At the DFT-r2SCAN level, ZrSiC2 (space group No. 160) shows a formation energy per atom of -0.10 eV/atom.

According to PET-OMat-S (machine-learned potential), MoAsBr (space group P-6m2) (remark: doubtful: it includes the strain energy of another functional's geometry) has a formation energy per atom of 0.04 eV/atom.

According to PBE+D3(BJ), ordered Ga0.75Al0.25P0.5Sb0.5 (space group No. 25) (remark: doubtful: it includes the strain energy of another functional's geometry) has a formation energy per atom of -0.22 eV/atom.

At the DFT-PBE level, HfSiC2 (space group No. 156) (remark: doubtful: it includes the strain energy of another functional's geometry) shows a formation energy per atom of -0.11 eV/atom.